Within LDA, half-Heusler TiIrAs (at 4 GPa) (remark: without LO-TO splitting) is found to have a highest zone-center phonon frequency of 264 cm-1. cubic ZrFeRhGa (F-43m, cubic) (+1.5% biaxial strain in the (001) plane, other dimensions held) was studied in r2SCAN (remark: without LO-TO splitting), where its highest zone-center phonon frequency equals 227 cm-1. Within PBEsol, tetragonal Ta4Cr (I4/m, tetragonal) (remark: without LO-TO splitting) is found to have a highest zone-center phonon frequency of 217 cm-1. Within r2SCAN, orthorhombic Sn3PbSi2 (Imm2, orthorhombic) (+3.6% biaxial strain in the (100) plane) (remark: without LO-TO splitting) is found to have a highest zone-center phonon frequency of 309 cm-1. Within PBEsol, monoclinic aluminum phosphate (P2/c, monoclinic) (remark: without LO-TO splitting) is found to have a highest zone-center phonon frequency of 927 cm-1. D022 VNi3 (I4/mmm, tetragonal) (+1.6% uniaxial strain along [001], other dimensions held) was studied in MEAM (force field) (remark: without LO-TO splitting), where its highest zone-center phonon frequency equals 414 cm-1. Within PBEsol, trigonal LiHgBiF6 (P3, trigonal) (remark: without LO-TO splitting) is found to have a highest zone-center phonon frequency of 405 cm-1. BaAg2Si2 (I4/mmm) (+2% biaxial strain in the (110) plane) was studied in LDA (remark: without LO-TO splitting), where its highest zone-center phonon frequency equals 328 cm-1. Ir4NiAu (P4/mmm) was studied in HSE06 (remark: without LO-TO splitting), where its highest zone-center phonon frequency equals 249 cm-1. Within optB88-vdW, Cu2VS4 (P-42m) (+0.8% biaxial strain in the (001) plane) (remark: without LO-TO splitting) is found to have a highest zone-center phonon frequency of 454 cm-1. orthorhombic barium metaniobate (Pbam, orthorhombic) was studied in HISS (remark: without LO-TO splitting), where its highest zone-center phonon frequency equals 883 cm-1. monoclinic In3GaPSb3 (Pm, monoclinic) was studied in SOGGA (remark: without LO-TO splitting), where its highest zone-center phonon frequency equals 289 cm-1. Within PBEsol, cubic CaLiScIn (F-43m, cubic) (remark: without LO-TO splitting) is found to have a highest zone-center phonon frequency of 283 cm-1. Within PET-OMat-S (machine-learned potential), tetragonal SrAuIn2Ge (I4mm, tetragonal) (remark: without LO-TO splitting) is found to have a highest zone-center phonon frequency of 184 cm-1. Within SG4, antiperovskite Ti3InN (remark: without LO-TO splitting) is found to have a highest zone-center phonon frequency of 603 cm-1. cubic tin(IV) fluoride (I-43m, cubic) was studied in PET-OMat-S+D3(BJ) (machine-learned potential) (remark: without LO-TO splitting), where its highest zone-center phonon frequency equals 584 cm-1.